Simulation summary

- FrK2NbO4 [I-42m, no. 121]: PBEsol second-order elastic constant C13 25.02 GPa, second-order elastic constant C33 33.07 GPa, second-order elastic constant C44 10.39 GPa, ν (Hill average) 0.355, polycrystalline longitudinal sound velocity 3.228 km/s, aggregate shear-wave velocity VS 1.532 km/s
- KHBr2 [I4/mcm, no. 140]: optB88-vdW second-order elastic constant C13 12.90 GPa, second-order elastic constant C33 23.99 GPa, second-order elastic constant C44 5.82 GPa, ν (Hill average) 0.313, polycrystalline longitudinal sound velocity 3.178 km/s, aggregate shear-wave velocity VS 1.658 km/s
- Ta2Re [I4/mmm, no. 139], on the lattice of Ta2Cr: HSE12 second-order elastic constant C13 220.4 GPa, second-order elastic constant C33 503.7 GPa, second-order elastic constant C44 179.9 GPa, ν (Hill average) 0.277, polycrystalline longitudinal sound velocity 5.453 km/s, aggregate shear-wave velocity VS 3.030 km/s
- GaB2NP2 [P3m1, no. 156]: SOGGA second-order elastic constant C13 58.44 GPa, second-order elastic constant C33 409.7 GPa, second-order elastic constant C44 106.4 GPa, ν (Hill average) 0.193, empirically predicted hardness HV 19.86 GPa, polycrystalline longitudinal sound velocity 9.306 km/s
- Ru2NiAl [P4/mmm, no. 123]: optPBE-vdW second-order elastic constant C13 180.7 GPa, second-order elastic constant C33 296.6 GPa, second-order elastic constant C44 154.5 GPa, ν (Hill average) 0.290, polycrystalline longitudinal sound velocity 6.292 km/s, aggregate shear-wave velocity VS 3.420 km/s
- Rb2GeBr4 [I4/mmm]: r²SCAN second-order elastic constant C13 8.59 GPa, second-order elastic constant C33 35.29 GPa, second-order elastic constant C44 4.45 GPa, ν (Hill average) 0.306, polycrystalline longitudinal sound velocity 2.841 km/s, aggregate shear-wave velocity VS 1.501 km/s
- Ba2PbTe3 [P-3m1, no. 164]: PBEsol second-order elastic constant C13 28.83 GPa, second-order elastic constant C33 51.32 GPa, second-order elastic constant C44 30.96 GPa, ν (Hill average) 0.274, polycrystalline longitudinal sound velocity 3.152 km/s, aggregate shear-wave velocity VS 1.758 km/s
- Ti2Cd [P63/mmc]: HSE06 second-order elastic constant C13 39.24 GPa, second-order elastic constant C33 229.6 GPa, second-order elastic constant C44 37.18 GPa, maximum site-projected spin moment 1.372 μB, ν (Hill average) 0.303, polycrystalline longitudinal sound velocity 5.136 km/s
- BeCdSe2 [I-42d]: SOGGA second-order elastic constant C13 52.90 GPa, second-order elastic constant C33 79.86 GPa, second-order elastic constant C44 37.69 GPa, ν (Hill average) 0.310, polycrystalline longitudinal sound velocity 4.388 km/s, aggregate shear-wave velocity VS 2.303 km/s
- Ca2NiO3F [P4/nmm]: r²SCAN second-order elastic constant C13 90.87 GPa, second-order elastic constant C33 202.8 GPa, second-order elastic constant C44 40.54 GPa, maximum site-projected spin moment 0.837 μB, ν (Hill average) 0.319, polycrystalline longitudinal sound velocity 7.023 km/s
- Ag3Mn3VTe8 [R-3m]: PBEsol second-order elastic constant C13 47.81 GPa, second-order elastic constant C33 75.33 GPa, second-order elastic constant C44 23.81 GPa, maximum site-projected spin moment 3.730 μB, ν (Hill average) 0.341, polycrystalline longitudinal sound velocity 3.288 km/s
- NbZn2Sn [P4/mmm, no. 123]: PBEsol second-order elastic constant C13 86.29 GPa, second-order elastic constant C33 185.8 GPa, second-order elastic constant C44 72.59 GPa, ν (Hill average) 0.330
- Sc4TaNbCo6 [I4/mmm, no. 139]: PBEsol second-order elastic constant C13 96.34 GPa, second-order elastic constant C33 222.8 GPa, second-order elastic constant C44 56.93 GPa, maximum site-projected spin moment 0.630 μB, ν (Hill average) 0.320, polycrystalline longitudinal sound velocity 5.312 km/s
- Sr2RhAl [R3m, no. 160]: HSE06 second-order elastic constant C13 10.41 GPa, second-order elastic constant C33 34.11 GPa, second-order elastic constant C44 4.53 GPa, ν (Hill average) 0.363, polycrystalline longitudinal sound velocity 3.181 km/s, aggregate shear-wave velocity VS 1.476 km/s
- MgBeSi2P4 [I-4, no. 82]: PBEsol second-order elastic constant C13 66.39 GPa, second-order elastic constant C33 129.4 GPa, second-order elastic constant C44 59.64 GPa, ν (Hill average) 0.273, polycrystalline longitudinal sound velocity 7.868 km/s, aggregate shear-wave velocity VS 4.394 km/s
- Ta2AuAl [I4/mmm, no. 139]: PBEsol second-order elastic constant C13 142.3 GPa, second-order elastic constant C33 289.3 GPa, second-order elastic constant C44 118.7 GPa, ν (Hill average) 0.372